DFT results

At the rev-vdW-DF2 level, the reaction RuCp2* → Ru(Cp)* + (Cp)* on Ru(0001) precovered with 3.8 CO per nm² (1.59 nm² cell) (remark: this method missed its lab check on clean surfaces' barriers; the saddle is mainly another motion than the bond's breaking) shows a forward activation barrier from the adsorbed reactant of 1.33 eV.
At the r2SCAN+rVV10//rev-vdW-DF2 level, the reaction N2H4* → NH2NH* + H* on Ir(100) (remark: the same calculation in rev-vdW-DF2 missed its lab check) shows a forward activation barrier from the adsorbed reactant of 0.71 eV and an apparent activation energy relative to the gas-phase reactant of -1.51 eV.
At the r2SCAN+rVV10//rev-vdW-DF2 level, the dissociation of adsorbed CF2 into adsorbed CF and F on Rh(100) (remark: the same calculation in rev-vdW-DF2 missed its lab check) shows a forward activation barrier from the adsorbed reactant of 0.27 eV.
At the optB88-vdW//rev-vdW-DF2 level, the reaction MoOF4* → MoF4* + O* on Mo(110) precovered with 3.6 C2H5 per nm² (1.12 nm² cell) (remark: the same calculation in rev-vdW-DF2 missed its lab check on clean surfaces' barriers; the layer rearranges into a higher form than its reference, and a lower one may exist; it may split as it lands) shows a forward activation barrier from the adsorbed reactant of 0.21 eV.
According to rev-vdW-DF2, the surface dissociation step CH2CCHCO* + * → CHCCHCO* + H* on Al/Ru-terminated RuAl(110) (remark: this method missed its lab check) has a forward activation barrier from the adsorbed reactant of 0.08 eV.